First-principles data

According to OFR2, Co3NiCu8 [P-3m1] has a density of electronic states g(E) within roughly 0.4 eV on either side of the Fermi level of 0.677 states/eV per atom, a spin polarization P close to the Fermi level of -47.76 % and a largest single-site spin moment (m_max) of 1.674 Bohr magnetons.
At the PBEsol+SOC level, FeRh3AlGa [I4/mmm] shows a density of electronic states g(E) within roughly 0.4 eV on either side of the Fermi level of 0.558 states/eV per atom, a largest single-site spin moment (m_max) of 3.150 Bohr magnetons and a maximum magnitude of the site-projected orbital moment of 0.051 Bohr magnetons.
According to r²SCAN, SrNiSiGe2 [Fmm2] has a density of electronic states g(E) within roughly 0.4 eV on either side of the Fermi level of 0.330 states/eV per atom, a maximum zone-centre phonon frequency ω_max of the modelled cell of 319.2 cm-1 and a mixing energy relative to SrNiSi3 and SrNiGe3 in the I4mm structure of 14.32 meV/atom.
According to LDA, Ti2MoNi [Cmmm] has a density of electronic states g(E) within roughly 0.4 eV on either side of the Fermi level of 0.952 states/eV per atom.
According to r2SCAN+SOC, AlInGa4P2Sb4 [Cm] has a density of electronic states g(E) within roughly 0.4 eV on either side of the Fermi level of 0.054 states/eV per atom.
At the HSE level, PtFe2Pd [P4/mmm] (remark: doubtful: the run may have ended in a false, metastable or unconverged electronic or spin state) shows a density of electronic states g(E) within roughly 0.4 eV on either side of the Fermi level of 0.428 states/eV per atom, a spin polarization P close to the Fermi level of -51.47 % and a maximum zone-centre phonon frequency ω_max of the modelled cell of 242.7 cm-1.
According to BEEF-vdW, PdAu [Cm] has a density of electronic states g(E) within roughly 0.4 eV on either side of the Fermi level of 0.998 states/eV per atom.
According to WC, BaPbMo2O6 [Fm-3m] has a density of electronic states g(E) within roughly 0.4 eV on either side of the Fermi level of 0.403 states/eV per atom.
According to rev-vdW-DF2, ZrSe [Cmcm] has a density of electronic states g(E) within roughly 0.4 eV on either side of the Fermi level of 0.395 states/eV per atom and an energy per atom referenced to the P-6m2 structure of 68.06 meV/atom.
According to r²SCAN, Mg2Zn4SbAs3 [Cm] has a density of electronic states g(E) within roughly 0.4 eV on either side of the Fermi level of 0.058 states/eV per atom.
According to r²SCAN, CoF3 [R-3c] (remark: doubtful: the run may have ended in a false, metastable or unconverged electronic or spin state) has a density of electronic states g(E) within roughly 0.4 eV on either side of the Fermi level of 0.345 states/eV per atom and a spin polarization P close to the Fermi level of -89.96 %.
At the HSE level, Zn2Hf2BiSb [Imma] shows a density of electronic states g(E) within roughly 0.4 eV on either side of the Fermi level of 0.326 states/eV per atom and a mixing energy relative to ZnHfBi and ZnHfSb in the P4/nmm structure of 5.604 meV/atom.
At the rev-vdW-DF2 level, LuScZnIn [I4/mmm] shows a density of electronic states g(E) within roughly 0.4 eV on either side of the Fermi level of 0.675 states/eV per atom.
At the HISS level, La3Y3InGa2Ge3 [C2] shows a density of electronic states g(E) within roughly 0.4 eV on either side of the Fermi level of 0.546 states/eV per atom.
At the PBEsol+SOC level, ZrMoTiTe6 [R3] shows a density of electronic states g(E) within roughly 0.4 eV on either side of the Fermi level of 0.610 states/eV per atom, a largest single-site spin moment (m_max) of 1.002 Bohr magnetons and a maximum magnitude of the site-projected orbital moment of 0.012 Bohr magnetons.
According to WC, Fe3RuSi4 [Im-3m] (remark: doubtful: the average over energy may be far from the value at the Fermi level itself, and can even change the other way) has a density of electronic states g(E) within roughly 0.4 eV on either side of the Fermi level of 0.361 states/eV per atom.
According to LDA, L10 CoPd (remark: not the ground state) has a density of electronic states g(E) within roughly 0.4 eV on either side of the Fermi level of 1.994 states/eV per atom and a largest single-site spin moment (m_max) of 1.568 Bohr magnetons. Measurements on CoPd (phase not stated) find an ordered moment of 2 μB (for Co, neutron diffraction).
At the HSE level, Y4Hf3ZrBi4 [C2/m] shows a density of electronic states g(E) within roughly 0.4 eV on either side of the Fermi level of 0.758 states/eV per atom.
At the r2SCAN+rVV10 level, NbSe2 [R-3m] shows a density of electronic states g(E) within roughly 0.4 eV on either side of the Fermi level of 0.529 states/eV per atom.
According to GGA-PBEsol, Fe2CoNi5 [P2/m] has a density of electronic states g(E) within roughly 0.4 eV on either side of the Fermi level of 0.926 states/eV per atom, a spin polarization P close to the Fermi level of -50.32 %, an arithmetic mean of the Voigt and Reuss shear moduli of 109.5 GPa, a Hill Young's modulus E_H of 282.7 GPa, a maximum zone-centre phonon frequency ω_max of the modelled cell of 290.2 cm-1 and a largest single-site spin moment (m_max) of 2.726 Bohr magnetons.
At the HSE level, Y6Ge3Se2S [C2/m] (-0.75% biaxial strain in the (001) plane) shows a density of electronic states g(E) within roughly 0.4 eV on either side of the Fermi level of 0.175 states/eV per atom, a strain-induced change in total energy of 1.252 meV/atom and a half-trace of the in-plane stress tensor (compression negative) of -1.046 GPa.
According to GGA-PBEsol, NbC [P-62m] has a density of electronic states g(E) within roughly 0.4 eV on either side of the Fermi level of 0.625 states/eV per atom and a maximum zone-centre phonon frequency ω_max of the modelled cell of 772.4 cm-1.
At the HSE level, La2NiPdMn2Ge4 [C222] shows a density of electronic states g(E) within roughly 0.4 eV on either side of the Fermi level of 0.263 states/eV per atom, a spin polarization P close to the Fermi level of 7.35 % and a largest single-site spin moment (m_max) of 4.222 Bohr magnetons.
At the LDA level, Ca2MgAg [Cmmm] shows a density of electronic states g(E) within roughly 0.4 eV on either side of the Fermi level of 0.742 states/eV per atom.